Computed values

Q: What does r²SCAN give for a neutral O vacancy (next to 1 Al and 1 Ta) in Ba2AlTaO6 (P4/mmm) (40-atom cell) (remark: doubtful: the moment doesn't fit the electron count, so bands are partly filled on this k-mesh)?
A: The computed largest energy gap near the Fermi level is 1.588 eV and the computed HOMO-LUMO energy gap ΔE_HL is 0.000 eV.

Q: What does GGA-PBE give for a Hg_In center in indium metal (In) (Im-3m) (on 1 of 32 sublattice sites) (remark: doubtful: the k-mesh, or the interpolation on it, may be too coarse)?
A: The near-Fermi-level density of states (DOS, window half-width ≈ 0.4 eV) is 0.531 states/eV per atom.

Q: What does SCAN give for As1 Ga3 Sb2 (P3m1) (remark: doubtful)?
A: The near-Fermi-level density of states (DOS, window half-width ≈ 0.4 eV) is 0.049 states/eV per atom.

Q: What does GGA-PBE give for a neutral V_N center in N6 Nb1 Ta5 (P-6) (simulation box of 36 atoms)?
A: The near-Fermi-level density of states (DOS, window half-width ≈ 0.4 eV) is 0.190 states/eV per atom.

Q: What does PBE+D3(BJ) give for a (10-10) slab of lutetium(III) fluoride (LuF3) (P-3m1) (6.6-Å-thick slab)?
A: The specific surface energy is 0.46 J m⁻².

Task: estimate the GGA-PBEsol result for a neutral Mg vacancy in wurtzite MgO (P63mc) (48-atom cell).
Answer: net magnetic moment of the simulation cell (spin only) 2 μ_B and highest spin magnetic moment among all atomic sites 0.386 μ_B

Task: estimate the GGA-PBE result for a neutral V_Ga center in ordered In0.5Ga0.5AlO3 (R3) (simulation box of 40 atoms).
Answer: net magnetic moment of the simulation cell (spin only) 3 μ_B and highest spin magnetic moment among all atomic sites 0.421 μ_B

Task: estimate the GGA-PBEsol result for Mg5 O6 Zn1 (Cmmm).
Answer: lattice parameter along the a axis 4.221 Å, unit-cell edge length b 12.67 Å, lattice constant c 4.221 Å, crystallographic density D_x 4.163 g/cm3, average nearest-neighbour interatomic distance 2.102 Å and shortest interatomic distance 2.094 Å

Q: What does GGA-PBE give for Fe1 Ni1 Pt2 (Pmmm)?
A: The computed E_gap is 0.00 eV.

Task: estimate the GGA-PBEsol result for Hf1 Mg1 O5 Ti1 (Amm2) (remark: doubtful).
Answer: conduction-band effective mass 2.97 mₑ

Task: estimate the r²SCAN result for a (0001) slab of Na3As-type trisodium antimonide (19.1-Å-thick slab).
Answer: computed direct gap E_g,dir 1.009 eV
In experiments on bulk Na3Sb (α, P63/mmc), the band gap is 1.1 eV.

Q: What does SevenNet-l3i5 (machine-learned potential) give for a (010) slab of Ni3 Te2 (P21/m) (7.5-Å-thick slab)?
A: The specific surface energy is 0.53 J m⁻².

Q: What does LDA give for titanium(IV) carbide (TiC) (P63/mmc)?
A: The near-Fermi-level density of states (DOS, window half-width ≈ 0.4 eV) is 0.141 states/eV per atom.

Task: estimate the PET-MAD-S 1.6+D3(BJ) (machine-learned potential) result for a free-standing 2D crystal of tetragonal bismuth(III) oxyiodide (P4/nmm) (layer count 3).
Answer: cleavage energy E_cl 0.28 J m⁻²

Task: estimate the LAK result for Si3 V1 W3 Zr2 (Amm2).
Answer: computed E_gap 0.00 eV

Task: estimate the GGA-PBE result for ordered W0.5Mo0.5GeSi (P4mm) (remark: without LO-TO splitting).
Answer: highest-frequency Γ mode without LO–TO splitting 366 cm-1

Q: What does vdW-DF2 give for S2 Te2 Ti1 W1 (P-6m2)?
A: The near-Fermi-level density of states (DOS, window half-width ≈ 0.4 eV) is 0.540 states/eV per atom, the spin polarization near the Fermi level is 7.50 % and the highest spin magnetic moment among all atomic sites is 0.297 μ_B.

Task: estimate the GGA-PBEsol result for ordered LiFeP0.5As0.5 (P4mm).
Answer: near-Fermi-level density of states (DOS, window half-width ≈ 0.4 eV) 0.555 states/eV per atom, spin polarization near the Fermi level -12.50 % and highest spin magnetic moment among all atomic sites 0.129 μ_B

Q: What does MS2 give for a neutral V_Ge center in ordered Si0.875Ge0.125 (Cm) (simulation box of 32 atoms)?
A: The computed largest energy gap near the Fermi level is 1.023 eV and the computed HOMO-LUMO energy gap ΔE_HL is 1.023 eV.

Q: What does GGA-PBE give for the (10-10) surface of WMo2 (P-3m1) (15.4 Å film)?
A: The WF is 4.06 eV.

Q: What does LDA give for a (11-20) slab of CuPt-ordered InP0.5As0.5 (8.5-Å-thick slab)?
A: The CBM depth below vacuum is 4.29 eV.

Task: estimate the LDA result for a Bi_Te center (next to 3 Cd and 1 Mn) in Cd3 Mn1 Te4 (Pmm2) (on 1 of 16 sublattice sites) (remark: doubtful: it includes the strain energy of another functional's geometry).
Answer: substitution energy E_sub 1.68 eV

Q: What does LDA give for a P_O center in ordered Sr0.5Ca0.5O (R-3m) (on 1 of 14 sublattice sites)?
A: The net magnetic moment of the simulation cell (spin only) is 0.997 μ_B and the highest spin magnetic moment among all atomic sites is 0.299 μ_B.

Task: estimate the r²SCAN+rVV10 result for a neutral Se_Sb center (site 3 of 3) in Bi1 Ge1 Sb3 Se7 (P3m1) (simulation box of 36 atoms).
Answer: average nearest-neighbor outward relaxation at the defect site 0.114 Å and largest displacement magnitude among host-lattice atoms 0.211 Å

Q: What does GGA-PBEsol give for Al2 Co1 Ni1 (P4/mmm)?
A: The V/N is 11.5 A^3/atom.

Q: What does r²SCAN give for a (0001) slab of alpha-quartz silicon(IV) oxide (P3221) (10.9-Å-thick slab)?
A: The computed E_gap is 4.49 eV.
As measured, bulk SiO2 (hexagonal, P3121) has a band gap of 8.9 eV (direct).

Task: estimate the GGA-PBEsol result for a (10-10) slab of Pb6 S5 Se1 (P-3m1) (3.6-Å-thick slab).
Answer: average nearest-neighbour interatomic distance 2.632 Å, geometric slab thickness excluding atomic radii 3.078 Å and shortest interatomic distance 2.525 Å

Task: estimate the GGA-PBE result for a (001) film of ScN (about 11 Å thick).
Answer: ionization energy 3.55 eV

Task: estimate the GGA-PBE result for a neutral V_As center in As1 Cu1 Na1 (P63/mmc) (24-atom simulation cell, with respect to the elemental phases).
Answer: formation energy 1.53 eV

Q: What does GGA-PBEsol give for a (10-10) slab of layered hexagonal aluminium nitride (14.3-Å-thick slab)?
A: The CBM depth below vacuum is 2.78 eV.
When AlN (phase not stated) is measured, the electron affinity is 1.9 eV (clean surface, approximate).

Q: What does PET-MAD-S 1.6 (machine-learned potential) give for a (11-20) slab of Al1 Ge1 Sr1 (P-6m2) (6.5-Å-thick slab)?
A: The specific surface energy is 0.95 J m⁻².

Task: estimate the r²SCAN result for ordered Lu3Al0.5Ga0.5O6 (R-3).
Answer: elastic stiffness c33 235.8 GPa, elastic stiffness c44 72.96 GPa, highest Γ-point phonon frequency of the simulation cell 653.5 cm-1, mixing energy relative to Lu3AlO6 and Lu3GaO6 in the R-3 structure -4.396 meV per atom, isotropic Poisson ratio (VRH) 0.309 and isotropic aggregate V_P 5.604 km s⁻¹